BaHg<sub>2</sub>O<sub>2</sub> [#12] by r²SCAN → largest acousto-optic figure of merit for longitudinal sound 262.34 10⁻¹⁵ s³/kg, largest Brillouin figure n⁷p²/ρv 1393.7 10⁻⁹ m² s/kg